Calculated properties

We ran GLLB-SC on ordered Mg₀.₅Cd₀.₅Te [P3m1] (P = 4 GPa) and found that its hole eff. mass (directional harmonic avg.) is 0.381 mₑ. We ran DFT (LDA) on Y2InN3 [P-3m1] (remark: doubtful) and found that its hole eff. mass (directional harmonic avg.) is 0.550 mₑ. We ran DFT-PBEsol on Ge₃Si₁₁ [R3m] (remark: doubtful: the gap is so narrow that the bands may be inverted) and found that its hole eff. mass (directional harmonic avg.) is 0.193 mₑ. We ran DFT-PBEsol on a sheet of CrOBr and found that its hole eff. mass (directional harmonic avg.) is 0.564 mₑ and its maximum atom-resolved spin moment is 2.377 Bohr magnetons. We ran DFT-PBE on ZrSi3O8 [C2/m] and found that its hole eff. mass (directional harmonic avg.) is 1.620 mₑ. When CaRbBr₂I [Pmma] is calculated with DFT-PBE (remark: doubtful), the hole eff. mass (directional harmonic avg.) is 1.080 mₑ. We ran DFT-PBE on Pb₂MgS₂Se [Imm2] (biaxially strained by +1.5% in the (100) plane, cell otherwise fixed) (remark: doubtful) and found that its hole eff. mass (directional harmonic avg.) is 0.349 mₑ. We ran DFT-PBEsol on Al₂InP₂As [Imm2] (same cell size and shape as GaAl₂P₂As) (remark: doubtful) and found that its hole eff. mass (directional harmonic avg.) is 0.514 mₑ.